Computed values

| Formula | System | Method | Remark | Result |
|---|---|---|---|---|
| adsorbed Al(C2H5)3 on IrAl(110) (mixed Al/Ir termination, C2H5 precoverage 3.9 nm⁻²) | 1.02 nm² of surface per periodic cell | RPBE//rev-vdW-DF2 | the same calculation in rev-vdW-DF2 missed its lab check on clean surfaces; an adsorbed state may be short-lived; it may split as it lands | E_ads (negative if bound) 1.39 eV |
| HfO2/SiO2/Si0.75Ge0.25(001) (channel strained to Si) | Si atom (bonded to 1 F at 1.60 Å, 1 O at 1.65 Å, 1 Si at 2.31 Å and 1 Ge at 2.33 Å; bonded to the added F; 0.7 Å into the Si0.75Ge0.25 from the Si0.75Ge0.25/SiO2 interface at the channel's upper face) at a Si dangling bond (backed by one Ge, one O and one Si) with added F (charge 0; 0.2 Å into the Si0.75Ge0.25 from the Si0.75Ge0.25/SiO2 interface at the channel's upper face) in a stack | r2SCAN ΔSCF on HSE06 geometries | atoms' shifts narrowly missed their lab check; one small model of the interface; the alloy is an ordered stand-in; the frozen core made Si's shifts 12% too large in test molecules | Si 2p CLS vs. the mean BE in the defect-free Si0.75Ge0.25 interior 1.92 eV |